Q: What does BEEF-vdW give for Ti₃Sb (Cmcm)?
A: The density of electronic states g(E) within roughly 0.2 eV on either side of the Fermi level is 1.166 states/eV per atom.

Q: What does MACE-MPA-0 (machine-learned potential) give for La2Si2O7 (C2/m)?
A: The B_0 is 112 GPa.

Q: What does PET-OMat-S (machine-learned potential) give for Ti5TaRu6 (Cmmm) (remark: without LO-TO splitting)?
A: The top zone-centre optical mode is 327 cm^-1.

Q: What does vdW-DF3-opt2 give for In4Al2N5P (P3m1)?
A: The enthalpy of formation is -0.4 eV/atom.

Task: estimate the GW (G₀W₀@PBEsol) result for Al₂Hf₂O₇ (C2/m).
Answer: calculated band gap 5.4 eV

Q: What does DFT (PBEsol) give for Sr2Ag2CoO2Se2 (I4/mmm)?
A: The enthalpy of formation is -1.3 eV/atom.

Task: estimate the PET-MAD-S 1.6 (machine-learned potential) result for Sc₄AuCu₂Zn (R3̄m).
Answer: C44 36.73 GPa, Poisson's ratio from the Hill-averaged bulk and shear moduli 0.294, polycrystalline P-wave velocity 4.590 km/s, polycrystalline shear wave velocity 2.481 km/s and θ_D from elastic constants 313.9 K

Task: estimate the DFT (r2SCAN) result for Ru₆CuRhAl₁₆ (C2/m) (+3% biaxial strain in the (001) plane).
Answer: density of electronic states g(E) within roughly 0.4 eV on either side of the Fermi level 0.255 states/eV per atom and average in-plane stress (σ_xx + σ_yy)/2 (tensile > 0) 7.329 GPa

Q: What does SevenNet-0 (machine-learned potential) give for TlMgSbBr₆ (P312) (at 2 GPa)?
A: The atomic volume is 33 Å³ per atom.

Task: estimate the PET-OMat-S (machine-learned potential) result for ordered LaP₀.₈Sb₀.₂ (C2/m) (-1% biaxial strain in the (001) plane).
Answer: atomic volume 29 Å³ per atom

Task: estimate the PBEsol+D3 result for Na2Al2SeS3 (C2).
Answer: harmonic mean of the directional hole effective masses 0.633 m_0

Q: What does DFT (PBEsol) give for MgNi₂B₂ (I4/mmm) (remark: without LO-TO splitting)?
A: The top zone-centre optical mode is 707 cm^-1.